{"compound": "AlNaP2S6", "space_group": "#43", "system": "V_Al[0], 40-atom cell, μi = μi(pure element)", "method": "SevenNet-0 (machine-learned potential)", "E_f [eV]": 4.27}
{"compound": "HgRb2O2", "space_group": "#139", "system": "(110) surface, t_film = 5.8 Å", "method": "MACE-MPA-0 (machine-learned potential)", "surface energy γ [J m-2]": 0.18}